1. Ir2Ni3 in R-3m, (10-11) surface, 9.1 Å film: GGA-PBEsol surface energy σ 2.81 J/m²
2. TiTaSi (100) surface in P4/nmm, film thickness 10.7 Å: r²SCAN+SOC (remark: doubtful: it includes the strain energy of another functional's geometry) surface energy σ 2.50 J/m²
3. Y<sub>2</sub>SbTe (11-20) surface in R-3m, film thickness 6.5 Å: r²SCAN surface energy σ 0.98 J/m²
4. YRhBi2 in P4/nmm, (100) surface, 9.0 Å film: r²SCAN surface energy σ 0.65 J/m²
5. SrAu2AgZn2 in P-3m1, (10-10) surface, 7.7 Å film: r²SCAN+SOC (remark: doubtful: it includes the strain energy of another functional's geometry) surface energy σ 1.07 J/m²
6. Sc<sub>4</sub>SbTe<sub>3</sub> (100) surface in I4/mmm, film thickness 8.7 Å: GGA-PBEsol surface energy σ 0.47 J/m²
7. VO (100) surface in P4/nmm, film thickness 4.2 Å: HISS (remark: doubtful: it includes the strain energy of another functional's geometry) surface energy σ 1.13 J/m²
8. Ti2PtAl3 in Cmmm, (010) surface, 12.0 Å film: rMS-RPBEl (remark: doubtful: it includes the strain energy of another functional's geometry) surface energy σ 1.88 J/m²
9. LaScRhSi<sub>2</sub> (100) surface in I-4m2, film thickness 6.2 Å: r²SCAN surface energy σ 1.65 J/m²
10. Ba2ScO4 in I4/mmm, (001) surface, 19.8 Å film: AM05 (remark: doubtful: it includes the strain energy of another functional's geometry) surface energy σ 0.54 J/m²
11. alpha-TeO<sub>2</sub> (101) surface, film thickness 12.2 Å: r²SCAN surface energy σ 0.37 J/m²
12. Cs<sub>2</sub>RbMnO<sub>4</sub> (100) surface in Imm2, film thickness 9.4 Å: GGA-PBEsol surface energy σ 0.33 J/m²